At the r2SCAN+D3(BJ) level, C10H8N2S2 (space group P21/c, No. 14) (pressure: 2 GPa) (remark: doubtful) shows a reciprocal of the direction-averaged inverse hole effective mass of 1.096 m_e.